Computed values

* RuAgO4 (P-1): r2SCAN smallest oxygen–oxygen separation d_min 1.41 Å, distance between the nearest ruthenium and oxygen atoms 1.76 Å, distance between the nearest silver and oxygen atoms 2.20 Å